Simulation summary

Compound; Space group; Method; Result
orthorhombic ordered Na2CuSb0.5P0.5; Amm2; DD-r²SCANH with spin-orbit coupling; offset of the lowest direct gap above the band gap computed with DD-r²SCANH 0.15 eV
trigonal TaHfLaO6; P312; HSE06; computed minimum direct band gap 6.01 eV